Calculated properties

MnYTe3 (#129) | r²SCAN+rVV10 | largest local moment 4.22 μ_B | magnetization 0.00 T | magnitude of the spin polarisation P at the Fermi energy 0.00 % | energy gain of the FM state over the most stable alternative spin configuration -353 meV per magnetic atom
CuPd2Ni5 (#123) | DFT-PBEsol (remark: the magnetic order is undecided) | largest local moment 0.72 μ_B | magnetization 0.44 T | magnitude of the spin polarisation P at the Fermi energy 75 % | energy gain of the FM state over the most stable alternative spin configuration 1 meV per magnetic atom